crystal, symmetry, method, formation energy [eV/atom]
Cs₂MoO₁₂PbW₂, No. 5, r²SCAN, -2.1